Calculated properties

## tetragonal Pa2CoBiO8 (I-4)
DFT-HSE06 results
theoretical smallest direct band-gap energy Eg,dir: 2.10 eV
theoretical band gap with SOC: 2.03 eV

## brannerite Ti2PuO6
r²SCAN shifted to the HSE06 gap results
n(0): 2.20
high-frequency relative permittivity: 4.83
refractive index at 589 nm: 2.27
Δn(λ → ∞): 0.034
optical birefringence at 589 nm: 0.034
νd: 23

## TaPd4Zn5 (P4/mmm)
DFT-r2SCAN results
unscreened plasma frequency: 5.17 eV
root mean square (RMS) electron velocity on the Fermi surface: 7.00 ×10⁵ m/s
ρ0λ product: 13.6 ×10⁻¹⁶ Ω m²
min. plasma freq.: 5.01 eV
maximum plasma energy ħω_p: 5.47 eV
ρ × λ (best axis): 12.4 ×10⁻¹⁶ Ω m²

## rhombohedral Ag3SF (R3)
DFT-r2SCAN results
bulk modulus: 49 GPa

## ScRuSn2 (I4/mmm)
DFT-r2SCAN results
absorptive part of the interband relative permittivity at 3 eV: 17
absorptive part of the interband relative permittivity at 5 eV: 7.2

## monoclinic C3H10N2O3 (P21/c)
r²SCAN+rVV10 shifted to the HSE06 gap results
n(0): 1.58
high-frequency relative permittivity: 2.50
refractive index at 589 nm: 1.59
Δn(λ → ∞): 0.082
optical birefringence at 589 nm: 0.087
νd: 66

## tetragonal WHfMgO6 (P42nm)
DFT-r2SCAN results
formation energy from the elements: -2.97 eV per atom

## tetragonal Mg2KCsAs2 (P4mm)
r²SCAN+rVV10 results
nearest-neighbour bond length d(Mg–As): 2.70 Å
nearest-neighbour bond length d(K–As): 3.47 Å
nearest-neighbour bond length d(Cs–As): 3.62 Å

## triclinic C11H20N2O4 (P-1)
r²SCAN+rVV10 results
hole mass 5° off the a-axis: 3.2 m0
hole effective mass mh* at 18° from the b* axis: 8.6 m0
hole effective mass perpendicular to the ab plane: 46 m0

## TbCoC2 (Amm2)
DFT-r2SCAN results
C44: 148 GPa
C55: 88.9 GPa
C66: 88.8 GPa

## rhombohedral K3B12H12Cl (R-3m)
DFT-r2SCAN results
volume per atom: 11.1 Å3/atom

## orthorhombic Au2BaGeS4 (I222)
r²SCAN+rVV10 results
hole effective mass along b: 0.32 m0
hole effective mass along [001]: 0.48 m0
m*h,a: 1.6 m0